DFT results

Task: estimate the DD-PBE0 on HSE06 geometries result for C on Si's site next to Sc on Si's site in 4H-SiC (P63mc) (4H polytype, charge 0, spin 1/2, on the hexagonal site of Si and the quasi-cubic site of Si, about Cs symmetry, nucleus: Si with 4 C at 1.84 to 1.88 Å, 1.86 Å from the atom with the most spin, mean of 2 alike) (remark: the isotropic part lacks core polarization).
Answer: isotropic ²⁹Si hyperfine coupling a 26.6 MHz and axial ²⁹Si hyperfine coupling b (A∥ = a + 2b) 0.56 MHz